First-principles data

Zr-Co-Au compound Zr$_{4}$CoAu in I422, [100]–[001] shear strain: +2.4% | GGA-PBE | electronic DOS in a window of about ±0.2 eV centered on the Fermi energy: 1.283 states/eV per atom | strain-induced change in total energy: 0.849 meV/atom | tangential stress: 0.576 GPa
Cd6SeSTe4 in C222 | PBE+D3(BJ) | volume: 32.0 Å^3/atom
NbScLaNaO$_{6}$ in C2/m | PET-OMAD-S+D3(BJ) (machine-learned potential) | volume: 12.4 Å^3/atom
iron chromium silicide FeCrSi$_{2}$ in P2$_{1}$, +3% [100] uniaxial strain, lateral dimensions fixed | SevenNet-l3i5 (machine-learned potential) | strain-induced change in total energy: 8.475 meV/atom | tension-positive uniaxial stress: 7.533 GPa